| compound | space group | system | method | remark | result |
|---|---|---|---|---|---|
| BaTiP2O8 | P-3m1 | - | LDA+U | doubtful | hole conductivity effective mass (directional harmonic mean) 2.248 m_0 |
| ScSi2 | Cmcm | in the ScGe2 lattice | DFT (PBEsol) | - | min. optical phonon freq. at Γ (imag. as negative) 137.0 cm^-1 |